First-principles data

formula & system & theory & remark & result \\
\hline
B4 ZnO & defect pair of a Zn vacancy and a substitutional Al impurity at the Zn site, charge 0, spin 1/2, about C1 symmetry, nucleus: Zn with 4 O at 1.97 to 1.98 Å, 4.81 Å from the atom with the most spin & DD-PBE0 on HSE06 geometries & the isotropic part lacks core polarization & a_iso(⁶⁷Zn) -1.74 MHz; ⁶⁷Zn dipolar hyperfine coupling T (A∥ = a_iso + 2T) 0.35 MHz \\
CH2CCH2 on the (0001) surface of ruthenium & - & detailed balance with unit sticking on RPBE//rev-vdW-DF2 & the same calculation in rev-vdW-DF2 missed its lab check on binding energies & log₁₀ of the desorption rate coefficient in s⁻¹ at 200 °C 2.2; log₁₀ of the desorption rate coefficient in s⁻¹ at 300 °C 4.8; log₁₀ of the desorption rate coefficient in s⁻¹ at 400 °C 6.7 \\
gas-phase dissociative ionization e⁻ + B(OMe)2 → B(OMe)⁺ + OCH3 + 2 e⁻ & - & ωB97M-V//ωB97X-D3(BJ) & not checked against measurements & 0 K thermochemical threshold energy 12.50 eV \\
CuAu-I ordered GaInAs2 & Ga vacancy, overall spin moment 1 μB when the defect charge is -2, 0 μB when it is -3 & HSE06 & such energies were too low in their lab check & vertical optical ionization energy, electron to the conduction band, initial charge state -3 0.19 eV; vertical optical emission energy, defect to valence band, charge -3 before capture 0.44 eV \\
AlEt3 adsorbed on bare Ni(111) & coverage 1.20 per nm², reacted: split into AlC4H10 (on Ni) and C2H5 (on Ni), 1 Al-C bond opened & rev-vdW-DF2 & the same calculation in r2SCAN+rVV10 missed its lab check; counts from the monomer, though the vapour can be largely dimers; other products may be lower & energy of reactive adsorption from the gas phase, negative for exothermic adsorption -2.13 eV \\
low-cristobalite SiO2 (101) facet terminated by single silanols at 4.9/nm² & C atom (in a molecule with no bond to the surface; bonded to H and 2 C; one of 3 alike) of intact adsorbed pyridine, surface coverage 0.61 nm⁻² & r2SCAN ΔSCF on r2SCAN+rVV10 geometries & not checked against measurements & core-level C 1s binding-energy shift (relative to C bonded to H and 2 C in gaseous pyridine, 1.39 and 1.39 Å from its heavy neighbours) 0.09 eV; initial-state part of the C 1s shift (relative to C bonded to H and 2 C in gaseous pyridine, 1.39 and 1.39 Å from its heavy neighbours) 0.72 eV; final-state (screening) part of the C 1s shift (relative to C bonded to H and 2 C in gaseous pyridine, 1.39 and 1.39 Å from its heavy neighbours) -0.63 eV \\
hydroxylated monoclinic ZrO2(-111), with 4.5 bridging OH per nm² & reaction Mo(NMe2)4 → Mo(NMe2)3* + NMe2* (with further changes of bonds; Mo(NMe2)4 = tetrakis(dimethylamido)molybdenum), 1.33 nm² cell & r2SCAN+rVV10 & its electronic state is in doubt & Bader charge on the reacting Zr atom in the transition state 2.67 e; Bader charge on the reacting O atom in the transition state -1.30 e; Bader charge on the reacting Mo atom in the transition state 1.90 e; Bader charge on the reacting N atom in the transition state -1.20 e \\
reaction Mo(N(CH3)2)4* → Mo(CH3NCH2)(N(CH3)2)3* + H* on Mo(110) precovered with 1.7 N(CH3)2 per nm² & supercell area of 1.75 nm² & harmonic transition-state theory on optB88-vdW//rev-vdW-DF2 & the same calculation in rev-vdW-DF2 missed its lab check on clean surfaces' barriers; may be too fast, as any rise to the separated fragments isn't counted & log10(k_1/s⁻¹), forward step, T = 200 °C 9.0; log10(k_1/s⁻¹), forward step, T = 300 °C 9.6; log10(k_1/s⁻¹), forward step, T = 400 °C 10.0; log10 of the probability of reaction per impinging gas molecule at 300 °C, provided the layer does not block it 0.0 \\
RhCp(CO)2 adsorbed on Rh(111) precovered with 12.7 H per nm² & supercell area of 1.57 nm² & optB88-vdW//rev-vdW-DF2 & the same calculation in rev-vdW-DF2 missed its lab check on clean surfaces & adsorption energy E_ads (negative = bound) -2.59 eV \\
hydroxylated α-Al2O3(0001) (15.3 bridging OH/nm²) & band of the O-Si stretch of SiH2 bonded to Cl and O (one mode per cell) at the reacting site after the step O-H* + SiH2Cl2 → O-SiH2Cl* + HCl, 1.4 nm² surface cell & PBEsol & the product may have lower forms & average bond length for the stretching mode 1.623 Å \\
organosilicate glass (SiCOH) with one methyl group to each Si (modelled as Si22C22O33H66) & reaction Si-O + H2 → Si-H + H-O of one molecule with one Si-O bond, at one 1.63 Å bond picked for a low transition state, with the attacked Si bonded to 3 O and 1 C, and the leaving O to 2 Si at an angle of 132° to the bond & r2SCAN+rVV10 & this method missed its lab check on reaction energies; the glass is a bond-switching model & reaction energy ΔE referenced to the isolated molecule and the bare glass, negative if favorable 1.26 eV \\
the gas-phase oxidative addition RhCl3 + SiH4 → RhH(SiH3)Cl3 & - & PBE0-D3(BJ)//ωB97X-D3(BJ) & the same calculation in ωB97M-V missed its lab check on transition metals' reaction enthalpies; a ground state's spin is unsure; a species has a lower, rearranged form; the bond is only partly broken in the product & ΔH of reaction at 298 K -82.6 kJ mol⁻¹ \\
InGaZnO4 in the amorphous state & O atom (bonded to 2 In, 1 Ga and 1 Zn; 3.21 Å from the defect) at an O vacancy (charge 0; the missing O was bonded to 1 Ga and 3 Zn; nearest metals Zn at 1.7 Å, Zn at 1.8 Å, Ga at 1.8 Å, Zn at 2.6 Å and In at 3.4 Å) & r2SCAN & such values missed their lab check; a learned potential made the glass & ¹⁷O C_Q -2.90 MHz; quadrupole asymmetry parameter η 0.53 \\
rutile (TiO2) & Mo interstitial defect, best-case growth conditions for incorporation, μ_Mo = 0 eV with the elemental standard state as zero & r2SCAN with HSE06 band edges & a lower state may be missing; the guest may have taken a host atom's site; an unsure finite-size correction; not checked against measurements & defect formation energy of the +5 charge state for E_F at the valence band edge -11.24 eV \\
reaction IrCp(CO)2(g) + 12 H2O(g) → Ir(s) + 7 CO2(g) + 29/2 H2(g) & - & r2SCAN+rVV10//rev-vdW-DF2 & this method missed its lab check, putting depositions too far uphill & electronic energy change of the reaction, ΔE 4.65 eV; reaction free energy ΔG(T = 200 °C, p_i = 1 bar for each gas) -1.90 eV; reaction free energy ΔG(T = 300 °C, p_i = 1 bar for each gas) -2.75 eV; reaction free energy ΔG(T = 400 °C, p_i = 1 bar for each gas) -3.63 eV \\
perovskite SrTiO3 with 1 Hf for Ti in 4 formula units & (001) film at 0% biaxial strain, space group P1 & HSE06 on r2SCAN+rVV10 geometries & not checked against measurements; for one orientation of the dopants & theoretical E_g 3.79 eV \\
electron-attachment-induced fragmentation of vapor-phase SeHCl into SeH⁻ and neutral Cl & - & PBE0-D3(BJ)//ωB97X-D3(BJ) & not checked against measurements & 0 K thermochemical threshold energy 0.47 eV \\
amorphous oxide with a metal composition of In:Ga:Zn = 1:1:4 & O atom (neighbours Zn at 2.00 Å (which has 4 O), Zn at 2.07 Å (4 O), In at 2.09 Å (5 O), In at 2.19 Å (6 O); 3.06 Å from the defect) at an O vacancy (charge +1; the missing O was bonded to 1 In, 1 Ga and 1 Zn; nearest metals In at 1.9 Å, Zn at 2.2 Å, Ga at 2.8 Å, Zn at 3.1 Å and Zn at 3.3 Å) & r2SCAN & a learned potential made the glass; it may ionize in a larger cell; this form is never the stable one in HSE06 & integrated s spin density within the atom's PAW sphere 0.007 electrons; p-orbital spin population in the atom's PAW sphere 0.045 electrons \\
Si(100)-(2×1) with Cl-Si-Si-Cl surface dimers (one Cl per dimer atom) & reaction PCl3 → PCl2* + Cl* (opening one of the surface's Si-Si bonds), supercell area 1.18 nm², p_gas = 10 Pa & transition-state theory on HSE06-D3(BJ)//r2SCAN+rVV10 & r2SCAN+rVV10 missed its lab check on sticking probabilities & k_B T² d ln k/dT for the reaction from the adsorbed state at 250 °C 2.27 eV; log10 of the rate constant from the adsorbed state in s⁻¹ at 250 °C -9.5; log10 of the backward rate constant (s⁻¹) at 250 °C 4.7; log10 of the gross forward rate per site in s⁻¹ at 250 °C, not corrected for the reverse reaction -18.6 \\
a single Ir adatom on monolayer MoSe2 & unreacted with the surface & PBEsol & the same calculation in r2SCAN+rVV10 missed its lab check; rests on an intact structure that is metastable against reacting with the surface & E_b = E_slab + E_atom − E_slab+atom 3.75 eV \\
isolated neutral Fe–Sb atom pair & unrestricted formalism, lowest electronic state obtained & scalar-relativistic LDA & unlike r2SCAN's & net number of unpaired electrons at 2.2 Å 3 \\
short-circuited thin-film capacitor of (001)-oriented P4mm KNbO3 contacted by the NbO2 planes of two SrNbO3(001) electrodes & 17 cation planes thick, ending in KO, cubic perovskite SrNbO3 strained to fit the film, abrupt single-domain model, polarity named as it started & r2SCAN+rVV10 & not checked against measurements & average out-of-plane polar displacement of cations relative to anions in the bulk 0.14 Å \\
bare Al(111) & surface Al atom (bonded to 9 Al, and to O of the adsorbate; level with the adsorbate-free surface's top heavy atom; one of 3 alike) beside intact adsorbed OH, coverage 0.91 per nm² & r2SCAN+rVV10 & - & smallest bonded Al–Al distance 2.74 Å; longest Al–Al bond 2.99 Å; length of the Al-O bond to the adsorbed species 2.03 Å \\
N on O's site in amorphous In-Ga-Zn oxide (In:Ga:Zn = 1:2:1) & at an O site originally bonded to Ga at 1.84 Å, Zn at 1.92 Å, In at 2.10 Å, Fermi level at the conduction band minimum, against ½N2 and ½O2 & HSE06 (relaxed in HSE06) & a learned potential made the glass; not checked against measurements, and a related check on crystals missed; one site in one model & E_form, charge state +1 6.10 eV; E_form, charge state 0 4.45 eV \\